[SevenNet-0 (machine-learned potential)] vacancy-ordered double perovskite rubidium hexachloroplatinate, neutral vacant Rb site (Va_Rb), 36-site supercell, all Δμ = 0 relative to the elemental phases: formation energy = 4.15 eV
[GFN1-xTB (tight binding)] R8 germanium, neutral lattice vacancy (Va_Ge) (site 1 of 2), biaxially strained by +1% in the (0001) plane, supercell of 32 atoms, pure-element chemical potentials (remark: doubtful: it includes the strain energy of another functional's geometry): formation energy = 0.60 eV
[DFT-PBE] In3NAsSb (P3m1), neutral vacant In site (Va_In) (next to 1 As and 3 Sb), 24-site supercell, all Δμ = 0 relative to the elemental phases: formation energy = 0.75 eV
[MACE-MPA-0 (machine-learned potential)] WMoGeSi3 (P4mm), neutral vacant Si site (Va_Si) (next to 1 Ge, 1 Mo, 4 Si and 4 W), 24-site supercell, all Δμ = 0 relative to the elemental phases: formation energy = 2.40 eV
[r²SCAN+D3(BJ)] WMoSe3Te (P3m1), neutral vacant W site (Va_W), 24-site supercell, all Δμ = 0 relative to the elemental phases: formation energy = 4.88 eV
[DFT-PBEsol] Hf2Zr3NbN6 (P2/m), neutral vacant N site (Va_N) (next to 2 Hf, 2 Nb and 2 Zr), 24-site supercell, all Δμ = 0 relative to the elemental phases: formation energy = 2.88 eV
[DFT (r2SCAN)] ThGeSe (I4/mmm), neutral vacant Se site (Va_Se), 30-site supercell, all Δμ = 0 relative to the elemental phases: formation energy = 4.45 eV
[DFT-PBEsol] Zr3Si3N8 (R3), neutral N vacancy (next to 2 Si), 28-atom cell, from the pure elements: formation energy = 3.74 eV
[DFT (r2SCAN)] A15 Zr3Sn (Pm-3n), neutral vacant Sn site (Va_Sn), tin-rich, 32 atoms/cell: formation energy = 4.41 eV
[DFT-PBEsol] GaAlN2 (P3m1), neutral vacant N site (Va_N) (next to 1 Al and 3 Ga), 32-site supercell, all Δμ = 0 relative to the elemental phases: formation energy = 3.98 eV
[DFT-PBEsol] InTe, neutral In vacancy in a sheet, 36-atom cell, Te-rich: formation energy = 1.42 eV
[DFT (r2SCAN)] HfSi4C5 (I-4), neutral vacant C site (Va_C) (next to 4 Si), 40-site supercell, all Δμ = 0 relative to the elemental phases: formation energy = 4.20 eV
[DFT-PBE] RuB2-type osmium diboride, neutral H interstitial defect (H_i), boron-rich, 24 atoms/cell: formation energy = 1.78 eV
[DFT (r2SCAN)] Pd2BiSb (P-6m2), neutral Sb vacancy, 32-atom cell, from the pure elements (remark: doubtful: it includes the strain energy of another functional's geometry): formation energy = 1.75 eV
[PET-OMAD-S+D3(BJ) (machine-learned potential)] zinc-blende CdSe (F-43m), neutral Cd interstitial, 32-atom cell, Se-rich: formation energy = 3.02 eV
[r²SCAN+rVV10] W2Se3Te (Cm), neutral W antisite on the Te site (W_Te), 24-site supercell, all Δμ = 0 relative to the elemental phases (remark: doubtful: it includes the strain energy of another functional's geometry): formation energy = 5.25 eV